optB88-vdW//rev-vdW-DF2 run on the reaction CH3CH2I* → CH3CHI* + H* on Rh(111) precovered with 1.9 (MeCp) per nm², 1.57 nm² cell (remark: the same calculation in rev-vdW-DF2 missed its lab check on clean surfaces' barriers; only an estimate, as no saddle converged; further bonds break past the saddle; the top lies below the separated reactants or products) finished: barrier height from the adsorbed reactant to the transition state = 0.46 eV
rev-vdW-DF2 run on the reaction Ir(cyclo[C(CH2)CHCHCHCH])(chd)* → Ir(chd)* + cyclo[C(CH2)CHCHCHCH]* on Ir(100), chd: 1,3-cyclohexadiene (remark: this method missed its lab check; an adsorbate's ring lies on the surface, and has nearly left its metal; the barrier may be far too high, as the path may not begin at the reactant's lowest pose) finished: barrier height from the adsorbed reactant to the transition state = 1.23 eV
r²SCAN+rVV10//rev-vdW-DF2 run on β-hydrogen elimination Ru(C2H5)Cp(CO)2* → Ru(C2H4)Cp(CO)2* + H* over Ru(10-15) precovered with 8.9 NH per nm², slab cell with a surface area of 1.69 nm² (remark: the same calculation in rev-vdW-DF2 missed its lab check on clean surfaces' barriers) finished: barrier height from the adsorbed reactant to the transition state = 0.77 eV, ETS relative to the gas-phase reactant = -1.28 eV
RPBE//rev-vdW-DF2 run on reaction MoO2(acac)2* → MoO2(acac)* + acac* on Mo(321) precovered with 1.2 acac per nm², 1.67 nm² cell, acac: acetylacetonate (remark: the barrier may be far too high, as the path may not begin at the reactant's lowest pose; DFT didn't follow the whole path; the top lies below the separated reactants or products) finished: barrier height from the adsorbed reactant to the transition state = -0.22 eV, ETS relative to the gas-phase reactant = -2.46 eV
rev-vdW-DF2 run on the reaction CHC(C)N* → CHCC* + N* on Co/Si-terminated CoSi2(110) (remark: this method missed its lab check) finished: barrier height from the adsorbed reactant to the transition state = 1.34 eV
RPBE//rev-vdW-DF2 run on the reaction CH2C(C)CH2* → CH2CC* + CH2* on Al-terminated Ni2Al3(10-11) finished: barrier height from the adsorbed reactant to the transition state = 1.43 eV